DFT results

According to r2SCAN+rVV10, Ag3 Br6 Cl2 Tc1 [C2/m, No. 12] has a first-neighbor distance r(Ag–Cl) of 2.49 angstrom and a first-neighbor distance r(Tc–Br) of 2.50 angstrom.
At the r2SCAN level, zeta-V₄C₃ shows an imaginary dielectric function ε2 (interband only) at 0.5 eV of 58, an imaginary dielectric function ε2 (interband only) at 0.75 eV of 52, an imaginary dielectric function ε2 (interband only) at 1 eV of 53, an imaginary dielectric function ε2 (interband only) at 1.25 eV of 47, an imaginary dielectric function ε2 (interband only) at 1.5 eV of 46 and an imaginary dielectric function ε2 (interband only) at 2 eV of 24.
At the r2SCAN level, AgMg4(AsO4)3 [I-42d] shows a ∂Eg/∂p of 15.4 meV/GPa, a calculated derivative of the band gap with respect to ln V of -1.92 eV, a calculated hydrostatic deformation potential of the lowest direct gap (dE/d ln V) of -2.95 eV and a bulk modulus B of 125 GPa.
At the HSE06 level, BaCd2F7 [I4/mmm] shows a calculated VBM–CBM gap of 0.00 eV.
At the r2SCAN level, Mn2Co2NiRhGa2 [P-4m2] shows a resistivity × MFP, worst axis of 14.4 ×10⁻¹⁶ Ω m² and a transport spin polarization Pt of 71 %.
At the r2SCAN+rVV10 level, Pa1 Pd1 Se3 Tl1 [Cmcm, No. 63] shows a hull distance of 0.0 meV/atom, a cohesive energy (E_coh) of 4.74 eV atom⁻¹, a volumetric mass density of 8.53 g cm⁻³ and an E_form (SOC) of -1.097 eV atom⁻¹.
At the r2SCAN level, In1 Pt2 Y2 [P4/mbm, No. 127] shows a density of states at the Fermi level of 0.59 per eV per atom.
According to r2SCAN, La5Cu2Sb [I4/mcm] has a volume magnetization μ0M of 0.019 T and a spin polarisation at the Fermi level of 11 %.
At the r2SCAN level, Co2 Mg1 P1 [Pnma, No. 62] shows an average Bader charge of Mg of 1.62 e, an average Bader charge of Co of -0.27 e and an average Bader charge of P of -1.09 e.
At the r2SCAN level, Sr2Cu6Zn3 [R-3c] shows an average Bader charge of Sr of 1.34 e, an average Bader charge of Cu of -0.42 e and an average Bader charge of Zn of -0.06 e.
According to r2SCAN, In7 Sn5 [Pmm2, No. 25] has a spectral width of the indefinite-permittivity range of 0.00 eV and a mean interband ε″ (800–2500 nm) of 74.
At the r2SCAN level, YPTe [Pnma] shows an atomic volume of 24.9 Å3/atom.